Calculated properties

mTASK predicts that HI2Nd (R3m, #160) (remark: not the ground state) has a theoretical bandgap energy of 1.12 eV.